First-principles data

| compound | space group | theory | density of states within about 0.2 eV of the Fermi level [states/eV per atom] |
|---|---|---|---|
| W2Mo3N5 | P-6m2, hexagonal | HSE12s | 0.465 |
| CdGeAs2 | P-4m2, tetragonal | TASK | 0.051 |